Simulation summary

CuAl in C2/m, 0.2 at.% excess Cu, monoclinic angle β = 125°; RPBE + transition-state theory with r²SCAN vibrations (remark: the same calculation in r2SCAN missed its lab check on diffusion in compounds; leaves out a mechanism that could be faster; a lower path may exist); -d ln D/d(1/kBT) at 300 °C, D being the net-transport (not tracer) diffusivity of Cu along b 1.57 eV; log10 of the mass-transport (non-tracer) diffusion coefficient of Cu along the b axis in cm²/s at 100 °C -21.9; log10 of the mass-transport (non-tracer) diffusion coefficient of Cu along the b axis in cm²/s at 300 °C -14.7; log10 of the mass-transport (non-tracer) diffusion coefficient of Cu along the b axis in cm²/s at 400 °C -12.7